Simulation summary

m-ZrO2 (011) slab in vacuum (P21/c, 8 cation layers), O adatoms bound as peroxide, 1 per 38 Å² on each surface / r2SCAN+rVV10 (remark: not checked against measurements) / average bond length in cation layer 1 from the surface (averaged over both surfaces): 2.116 Å / average bond length in cation layer 2 from the surface (averaged over both surfaces): 2.136 Å / average bond length in cation layer 3 from the surface (averaged over both surfaces): 2.147 Å / average bond length in cation layer 4 from the surface (averaged over both surfaces): 2.145 Å